Relaxed structures from a DFT study of an ordered alloy with N on 1 of 16 Si sites in Si (Fd-3m); neutral Si15N cell of symmetry R3m, in shear on (111) along [11-2]

They can include metastable forms, forms that only their symmetry keeps from distorting, and reference structures, such as a clean host or a free molecule. Many lattices were held, and may come from another functional.

The crystal with its guest (Si15N), relaxed in RPBE with its shear strain held at 14% and its other strains free:
{"group": "Cm", "cell": {"a": 12.545, "b": 7.819, "c": 8.113, "beta": 128.75}, "sites": [["N", "2a", 0.0042, 0, 0.0442], ["Si", "2a", 0.0096, 0.5, 0.5117], ["Si", "2a", 0.0447, 0.5, 0.0621], ["Si", "2a", 0.2883, 0.5, 0.4286], ["Si", "2a", 0.3872, 0.5, 0.1093], ["Si", "2a", 0.392, 0, 0.1444], ["Si", "2a", 0.4076, 0, 0.6744], ["Si", "2a", 0.4887, 0.5, 0.4674], ["Si", "4b", 0.1093, 0.1926, 0.1283], ["Si", "4b", 0.1282, 0.2413, 0.6365], ["Si", "4b", 0.249, 0.2406, 0.0064], ["Si", "4b", 0.2524, 0.2285, 0.5077]]}

The crystal with its guest (Si15N), relaxed in RPBE with its shear strain held at 8.75% and its other strains free:
{"group": "Cm", "cell": {"a": 12.911, "b": 7.624, "c": 8.04, "beta": 127.22}, "sites": [["N", "2a", 0.0157, 0, 0.0574], ["Si", "2a", 0.0023, 0, 0.4831], ["Si", "2a", 0.0056, 0.5, 0.0109], ["Si", "2a", 0.3494, 0.5, 0.5421], ["Si", "2a", 0.378, 0, 0.1293], ["Si", "2a", 0.3843, 0, 0.6409], ["Si", "2a", 0.3961, 0.5, 0.119], ["Si", "2a", 0.4997, 0, 0.4994], ["Si", "4b", 0.1102, 0.2123, 0.1214], ["Si", "4b", 0.1303, 0.2506, 0.6372], ["Si", "4b", 0.2445, 0.2403, 0.4941], ["Si", "4b", 0.2494, 0.2504, 0.0063]]}

The crystal with its guest (Si15N), relaxed in RPBE with its shear strain held at 12.25% and its other strains free:
{"group": "Cm", "cell": {"a": 12.81, "b": 7.672, "c": 8.156, "beta": 128.29}, "sites": [["N", "2a", 0.0143, 0, 0.0578], ["Si", "2a", 0.0004, 0.5, 0.5001], ["Si", "2a", 0.001, 0, 0.4786], ["Si", "2a", 0.0102, 0.5, 0.0172], ["Si", "2a", 0.3406, 0.5, 0.5213], ["Si", "2a", 0.38, 0, 0.1309], ["Si", "2a", 0.3888, 0, 0.647], ["Si", "2a", 0.3953, 0.5, 0.1176], ["Si", "4b", 0.1099, 0.2098, 0.1232], ["Si", "4b", 0.1308, 0.2496, 0.6382], ["Si", "4b", 0.2454, 0.2383, 0.4967], ["Si", "4b", 0.2486, 0.2491, 0.0065]]}

The crystal with its guest (Si15N), relaxed in RPBE with its shear strain held at 12.69% and its other strains free:
{"group": "Cm", "cell": {"a": 12.57, "b": 7.807, "c": 8.068, "beta": 128.31}, "sites": [["N", "2a", 0.0053, 0, 0.0443], ["Si", "2a", 0.0089, 0.5, 0.5113], ["Si", "2a", 0.0445, 0.5, 0.0614], ["Si", "2a", 0.2885, 0.5, 0.4287], ["Si", "2a", 0.3882, 0.5, 0.1097], ["Si", "2a", 0.3916, 0, 0.1435], ["Si", "2a", 0.4064, 0, 0.6738], ["Si", "2a", 0.4886, 0.5, 0.4683], ["Si", "4b", 0.11, 0.1928, 0.1288], ["Si", "4b", 0.1275, 0.2415, 0.6364], ["Si", "4b", 0.2498, 0.2411, 0.0069], ["Si", "4b", 0.2518, 0.2284, 0.5074]]}

The crystal with its guest (Si15N), relaxed in RPBE with its shear strain held at 16.19% and its other strains free:
{"group": "Cm", "cell": {"a": 12.499, "b": 7.836, "c": 8.189, "beta": 129.44}, "sites": [["N", "2a", 0.0018, 0, 0.0434], ["Si", "2a", 0.0103, 0.5, 0.5122], ["Si", "2a", 0.0453, 0.5, 0.0633], ["Si", "2a", 0.2886, 0.5, 0.4292], ["Si", "2a", 0.3853, 0.5, 0.1087], ["Si", "2a", 0.3928, 0, 0.1461], ["Si", "2a", 0.41, 0, 0.6756], ["Si", "2a", 0.4892, 0.5, 0.4659], ["Si", "4b", 0.108, 0.1921, 0.1275], ["Si", "4b", 0.1296, 0.2413, 0.6369], ["Si", "4b", 0.2476, 0.2398, 0.0053], ["Si", "4b", 0.2532, 0.2286, 0.508]]}

The crystal with its guest (Si15N), relaxed in RPBE with its shear strain held at 19.69% and its other strains free:
{"group": "Cm", "cell": {"a": 12.429, "b": 7.857, "c": 8.314, "beta": 130.53}, "sites": [["N", "2a", 0.0013, 0, 0.9572], ["Si", "2a", 0.0098, 0, 0.536], ["Si", "2a", 0.0861, 0.5, 0.322], ["Si", "2a", 0.1066, 0.5, 0.8518], ["Si", "2a", 0.1174, 0, 0.8922], ["Si", "2a", 0.2108, 0, 0.5697], ["Si", "2a", 0.4546, 0, 0.9355], ["Si", "2a", 0.4888, 0, 0.4876], ["Si", "4b", 0.2453, 0.2711, 0.4913], ["Si", "4b", 0.255, 0.261, 0.9968], ["Si", "4b", 0.368, 0.2585, 0.3623], ["Si", "4b", 0.394, 0.3082, 0.8735]]}

The crystal with its guest (Si15N), relaxed in RPBE with its shear strain held at 23.19% and its other strains free:
{"group": "Cm", "cell": {"a": 12.357, "b": 7.874, "c": 8.439, "beta": 131.6}, "sites": [["N", "2a", 0.0042, 0, 0.9574], ["Si", "2a", 0.0083, 0, 0.5375], ["Si", "2a", 0.0819, 0.5, 0.319], ["Si", "2a", 0.1065, 0.5, 0.8503], ["Si", "2a", 0.1199, 0, 0.8929], ["Si", "2a", 0.2097, 0, 0.5685], ["Si", "2a", 0.4553, 0, 0.9351], ["Si", "2a", 0.4887, 0, 0.4883], ["Si", "4b", 0.2437, 0.2706, 0.4905], ["Si", "4b", 0.258, 0.2615, 0.9995], ["Si", "4b", 0.3653, 0.258, 0.3612], ["Si", "4b", 0.3958, 0.3083, 0.8743]]}

The crystal with its guest (Si15N), relaxed in RPBE with its shear strain held at 26.69% and its other strains free:
{"group": "Cm", "cell": {"a": 12.285, "b": 7.888, "c": 8.562, "beta": 132.67}, "sites": [["N", "2a", 0.4931, 0.5, 0.0423], ["Si", "2a", 0.0105, 0.5, 0.51], ["Si", "2a", 0.0436, 0.5, 0.0651], ["Si", "2a", 0.2916, 0.5, 0.4332], ["Si", "2a", 0.3779, 0.5, 0.1065], ["Si", "2a", 0.3927, 0, 0.1499], ["Si", "2a", 0.4231, 0, 0.6855], ["Si", "2a", 0.4938, 0.5, 0.4619], ["Si", "4b", 0.1026, 0.1917, 0.1252], ["Si", "4b", 0.1376, 0.2428, 0.6399], ["Si", "4b", 0.2382, 0.2386, 0.997], ["Si", "4b", 0.2584, 0.2299, 0.5106]]}

The crystal with its guest (Si15N), relaxed in RPBE with its shear strain held at 33.69% and its other strains free:
{"group": "Cm", "cell": {"a": 12.158, "b": 7.894, "c": 8.635, "beta": 133.55}, "sites": [["N", "2a", 0.0554, 0, 0.0474], ["Si", "2a", 0.0293, 0.5, 0.0694], ["Si", "2a", 0.1437, 0.5, 0.4394], ["Si", "2a", 0.23, 0, 0.1034], ["Si", "2a", 0.2589, 0.5, 0.144], ["Si", "2a", 0.2644, 0, 0.7048], ["Si", "2a", 0.4619, 0, 0.4583], ["Si", "2a", 0.4963, 0.5, 0.4994], ["Si", "4b", 0.0253, 0.1925, 0.1282], ["Si", "4b", 0.2509, 0.2296, 0.5172], ["Si", "4b", 0.2573, 0.2586, 0.9832], ["Si", "4b", 0.4966, 0.2453, 0.6384]]}

The crystal with its guest (Si15N), relaxed in RPBE with its shear strain held at 30.19% and its other strains free:
{"group": "Cm", "cell": {"a": 12.215, "b": 7.898, "c": 8.687, "beta": 133.72}, "sites": [["N", "2a", 0.0082, 0, 0.9561], ["Si", "2a", 0.0042, 0, 0.5389], ["Si", "2a", 0.0703, 0.5, 0.3075], ["Si", "2a", 0.1097, 0.5, 0.8516], ["Si", "2a", 0.1241, 0, 0.8942], ["Si", "2a", 0.2068, 0, 0.5649], ["Si", "2a", 0.4583, 0, 0.9342], ["Si", "2a", 0.492, 0, 0.4939], ["Si", "4b", 0.2387, 0.2699, 0.4874], ["Si", "4b", 0.2667, 0.2605, 0.008], ["Si", "4b", 0.3598, 0.256, 0.3596], ["Si", "4b", 0.3981, 0.3079, 0.8744]]}

The crystal with its guest (Si15N), relaxed in RPBE with its shear strain held at 37.19% and its other strains free:
{"group": "Cm", "cell": {"a": 12.111, "b": 7.867, "c": 8.449, "beta": 132.37}, "sites": [["N", "2a", 0.4412, 0.5, 0.945], ["Si", "2a", 0.0057, 0, 0.5158], ["Si", "2a", 0.0424, 0.5, 0.5475], ["Si", "2a", 0.2303, 0.5, 0.2752], ["Si", "2a", 0.2428, 0, 0.867], ["Si", "2a", 0.2722, 0.5, 0.9003], ["Si", "2a", 0.3536, 0, 0.5551], ["Si", "2a", 0.4645, 0, 0.9255], ["Si", "4b", 0.0079, 0.2519, 0.368], ["Si", "4b", 0.2464, 0.2454, 0.031], ["Si", "4b", 0.2469, 0.2708, 0.4736], ["Si", "4b", 0.4725, 0.3086, 0.8616]]}
